1. Ni3Sn4 in contact with diamond (001): r2SCAN interface energy per unit area 3.98 J/m2
2. TiSi in contact with AlGaSb2 (110): r2SCAN interface energy per unit area 0.98 J/m2
3. CoSi in contact with ZnO (0001): r2SCAN interface energy per unit area 2.59 J/m2
4. Hf3Rh5 in contact with 6H-SiC (0001): r2SCAN interface energy per unit area 1.56 J/m2
5. HfGa3 in contact with 4H-SiC (000-1): r2SCAN interface energy per unit area 1.70 J/m2
6. Rh2Si in contact with Si (111), with segregated Al: r2SCAN interface energy per unit area -0.25 J/m2
7. HfW2 on F-terminated diamond(001): r2SCAN interface energy per unit area -1.29 J/m2
8. ZrW2 in contact with ZnO (000-1): r2SCAN interface energy per unit area -3.69 J/m2
9. TiOs in contact with 3C-SiC (110): r2SCAN interface energy per unit area 1.87 J/m2
10. Ca in contact with AlP (001): r2SCAN interface energy per unit area -1.77 J/m2
11. Nb3Au in contact with diamond (111): r2SCAN interface energy per unit area 3.41 J/m2
12. NbC in contact with Si (001): r2SCAN interface energy per unit area 1.00 J/m2